Simulation summary

When Li8Na4HgPb3 (Pm-3m, no. 221) is calculated with r²SCAN (remark: doubtful), the formation energy referenced to the Fm-3m phases of Li2NaPb and Li2NaHg is -10.39 meV/atom. We ran AM05 on Li4Na2HgPb (P4/mmm) (remark: doubtful: it includes the strain energy of another functional's geometry) and found that its formation energy referenced to the Fm-3m phases of Li2NaPb and Li2NaHg is -2.152 meV/atom.